{"formula": "BeZn3S4", "sg": "Amm2", "xc": "r2SCAN+D3(BJ)", "conduction-band effective mass [m_e]": 0.24}
{"formula": "TiMo2Cu", "sg": "F-43m", "xc": "DFT-LDA", "cell volume per atom [Å³ per atom]": 14}
{"formula": "Cs2Mg2Si2O7", "sg": "P-31m", "xc": "MACE-MPA-0 (machine-learned potential)", "lowest optical phonon frequency at Γ (imaginary shown as negative) [cm^-1]": 62.27}
{"formula": "Ca2AuPd", "sg": "P4/mmm", "xc": "LAK", "E_form [eV per atom]": -0.8}
{"formula": "KSr2O6I", "sg": "R-3", "case": "+1.5% equibiaxial strain in (11-20), other strain components zero", "xc": "vdW-DF3-opt2", "calculated bandgap [eV]": 2.6}
{"formula": "TiMoIr3Co3", "sg": "P-4m2", "xc": "GGA-PBEsol", "remark": "without LO-TO splitting", "highest phonon wavenumber at q = 0 (without LO–TO splitting) [cm^-1]": 287}
{"formula": "CaMgSi2N4", "sg": "I-4", "xc": "SevenNet-0 (machine-learned potential)", "lowest optical phonon frequency at Γ (imaginary shown as negative) [cm^-1]": 172.9}
{"formula": "Cr2Se3", "sg": "R-3c", "xc": "r2SCAN+rVV10", "total magnetic moment per atom [μB/atom]": 1.2}
{"formula": "LaFeSi3", "sg": "I4mm", "xc": "RPA@r2SCAN", "E_form [eV per atom]": -0.5}
{"formula": "LiGeP", "sg": "P3m1", "xc": "PET-MAD-S 1.6+D3(BJ) (machine-learned potential)", "lowest optical phonon frequency at Γ (imaginary shown as negative) [cm^-1]": 134.0}
{"formula": "LaGa2Sb", "sg": "P4/mmm", "xc": "MACE-MPA-0 (machine-learned potential)", "lowest optical phonon frequency at Γ (imaginary shown as negative) [cm^-1]": -28.05}
{"formula": "Sc4SiGe3", "sg": "Cm", "xc": "GGA-PBEsol", "cell volume per atom [Å³ per atom]": 18}
{"formula": "NiB", "sg": "Cmcm", "xc": "GGA-PBEsol", "electron-phonon interaction constant lambda": 0.223, "300 K electron mean free path [nm]": 11.80}
{"formula": "B3AlN2As2", "sg": "Cm", "xc": "GGA-PBEsol", "crystallographic density D_x [g/cc]": 4.523, "average nearest-neighbor distance [Å]": 1.728, "length of lattice vector a [Å]": 11.56, "unit-cell edge length b [Å]": 3.116, "lattice parameter c [Å]": 5.404, "β (conventional cell) [°]": 116.5}
{"formula": "Pd3IrGeSi3", "sg": "R3", "xc": "PET-OMat-S (machine-learned potential)", "single-crystal elastic constant C44 [GPa]": 7.33, "Voigt-Reuss-Hill Poisson ratio ν_VRH": 0.439}
{"formula": "FrCs3Br4", "sg": "Cmmm", "case": "-2.25% biaxial strain in the (010) plane", "xc": "r²SCAN", "elastic strain energy [meV/atom]": 5.543, "mean in-plane stress σ_∥ (positive = tensile) [GPa]": -0.850}